DFT results

* Sr2Bi2O7 [Imma], -1.6% uniaxial strain along [001]: CHGNet 0.3.0 (machine-learned potential) lowest zone-center optical phonon frequency (negative if imaginary) -79.05 cm⁻¹
* AgBi3O6 [P2/m]: vdW-DF3-opt1 cell volume per atom 15.1 Å³/atom
* Cd₄YSr [I-4m2], on the lattice of SrYGa4: OFR2 near-Fermi-level density of states (DOS, window half-width ≈ 0.2 eV) 0.812 states/eV per atom
* PtAg [Fddd]: r2SCAN near-Fermi-level density of states (DOS, window half-width ≈ 0.4 eV) 0.751 states/eV per atom, max. Γ phonon freq. (computed cell) 191.0 cm⁻¹
* PtZrHfSe₆ [P3m1], -0.5% biaxial strain in the (0001) plane: sX-LDA elastic strain energy 0.652 meV/atom, avg. in-plane stress (+ = tension) -0.865 GPa
* V₃TiC₂N₂ [I4/mmm]: PET-MAD-S 1.6 (machine-learned potential) B0 250 GPa
* Mo4PdSi5 [P4/mmm]: HSE06 near-Fermi-level density of states (DOS, window half-width ≈ 0.2 eV) 0.630 states/eV per atom
* In4GaP3Bi2 [Imm2]: PET-OMat-S (machine-learned potential) VRH shear modulus G 18.35 GPa, Hill Young's modulus EH 48.37 GPa, isotropic Poisson ratio (VRH) 0.318, vL (polycrystal) 3.470 km s⁻¹, speed of sound (shear waves, polycrystal) 1.792 km s⁻¹, Debye characteristic temperature from elastic data 191.8 K
* B₂BrI₅ [Pm], at 8 GPa: PET-OMat-S+D3(BJ) (machine-learned potential) lowest zone-center optical phonon frequency (negative if imaginary) 43.18 cm⁻¹
* Al₂PAs [R-3m]: HSE06 calculated smallest valence-to-conduction band gap at the same k-point 1.258 eV
* AlYO₂S [P4mm]: SevenNet-l3i5+D3(BJ) (machine-learned potential) E_form -2.87 eV/atom
* Rh4Sn3Pb5 [P-43m]: LDA (VWN) calculated Eg 0.00 eV
* TiGeO₄ [Cmmm]: r2SCAN crystal density 5.144 g cm⁻³, mean nearest-neighbor separation 1.909 Å, cell parameter a 6.388 Å, b 6.425 Å, lattice constant c 2.902 Å, minimum pair distance r_min around Ti sites 1.934 Å
* PbPdF₆ [R-3], -1% biaxial strain in the (0001) plane: optB88-vdW cell volume per atom 15.3 Å³/atom
* GaTi₄GeN₂ [P-6m2]: r2SCAN calculated Eg 0.00 eV
* Be₂GeSiP₄ [I-4]: SG4 direction-averaged hole mass mh (harmonic mean) 0.267 m₀
* Cu3Au-type PbPd₃: LDA near-Fermi-level density of states (DOS, window half-width ≈ 0.4 eV) 0.425 states/eV per atom
* Nb2Ru [I4/mmm]: r2SCAN near-Fermi-level density of states (DOS, window half-width ≈ 0.2 eV) 0.858 states/eV per atom, average electron speed at the Fermi level 4.172 10⁵ m/s, ħω_p (directional average) 5.604 eV, free-carrier plasma energy in the ab plane 5.875 eV, c-axis Drude plasma frequency 5.019 eV, mean ρ0 × λ over crystal directions 9.220 10⁻¹⁶ Ω m²
* Ca₂SrF₆ [P-31m]: vdW-DF3-opt2 B0 54 GPa
* cubic FeSrO₃, +3% biaxial strain in the (110) plane: HSE06 near-Fermi-level density of states (DOS, window half-width ≈ 0.2 eV) 0.084 states/eV per atom, spin polarization near the Fermi level 99.99 %, maximum atom-resolved spin moment 3.690 Bohr magnetons, elastic strain energy 20.60 meV/atom, avg. in-plane stress (+ = tension) 9.245 GPa; vs experiment: unstrained FeSrO3 (cubic perovskite, Pm-3m): ordered moment 2.7 μB (for Fe, 77 K, stoichiometric, helical order)
* GaLiSeS [I2₁2₁2₁], +1.5% biaxial strain in the (001) plane: CHGNet 0.3.0 (machine-learned potential) (remark: without LO-TO splitting) highest-frequency Γ mode without LO–TO splitting 266 cm⁻¹
* ZnLi₇ [Fm-3m]: MS0 cell volume per atom 17.4 Å³/atom
* Al₂Nb₃ [P4/mbm]: PBEsol calculated Eg 0.00 eV
* AgIrCo [I4mm]: PBEsol vL (polycrystal) 4.624 km s⁻¹, speed of sound (shear waves, polycrystal) 2.439 km s⁻¹, Debye characteristic temperature from elastic data 338.6 K
* GaAl₃Mo₄Zr₄ [Amm2], +2.4% biaxial strain in the (001) plane: LDA calculated Eg 0.00 eV
* GaInN₂ [P-4m2]: rSCAN (remark: doubtful: it includes the strain energy of another functional's geometry) formation energy referenced to the F-43m phases of GaN and InN 52.48 meV/atom
* HfNiP [P-6m2], -2.4% biaxial strain in the (0001) plane: r2SCAN cell volume per atom 14.0 Å³/atom
* LiPdSc₂ [Immm]: r2SCAN cell parameter a 4.705 Å, b 4.708 Å, lattice constant c 6.647 Å, crystal density 4.585 g cm⁻³, mean nearest-neighbor separation 2.880 Å, average distance between Li and its 8 nearest neighbours 2.881 Å
* SnZnPdSc [F-43m]: optB86b-vdW E_form -0.58 eV/atom
* GaIn₂Sc₂N₅ [R-3m]: r2SCAN ε(0) 41.9
* Pb₅SnTe₆ [P-31m]: optPBE-vdW lowest zone-center optical phonon frequency (negative if imaginary) -30.14 cm⁻¹
* Ni₂La₂Ca₄SrBa [I4/mmm]: HSE06 cell volume per atom 37.3 Å³/atom